Computed values

Rh2O3(II)-type aluminum oxide
functional: DFT (PBEsol)
hole effective mass (harmonic mean over directions): 1.008 m_e

NaNbSe₂ (space group P6₃/mmc, hexagonal), -1.2% equibiaxial strain in (0001)
functional: DFT (PBE)
remark: doubtful
hole effective mass (harmonic mean over directions): 0.810 m_e

Sr₂HfZrO₆ (space group Pmm2, orthorhombic), external pressure of 3 GPa
functional: DFT (PBEsol)
remark: doubtful
hole effective mass (harmonic mean over directions): 1.322 m_e

TiSiS4 (space group P-4m2)
functional: DFT (LDA)
hole effective mass (harmonic mean over directions): 0.964 m_e
G_Hill: 17.85 GPa
E_VRH: 45.90 GPa
single-crystal elastic constant C11: 133.6 GPa
single-crystal elastic constant C12: 0.76 GPa

YSc₂InN₄ (space group Pmmm, orthorhombic), +3% equibiaxial strain in (100)
functional: vdW-DF
hole effective mass (harmonic mean over directions): 0.585 m_e

CaAu₂O₄ (space group I4₁/a, tetragonal)
functional: DFT (PBE)
remark: doubtful
hole effective mass (harmonic mean over directions): 3.575 m_e

Cu₂AlGaO₄ (space group P3̄m1, trigonal)
functional: DFT (PBE)
remark: doubtful
hole effective mass (harmonic mean over directions): 1.608 m_e

ZrSnS4, sheet
functional: DFT (PBEsol)
remark: doubtful: the gap is so narrow that the bands may be inverted
hole effective mass (harmonic mean over directions): 0.317 m_e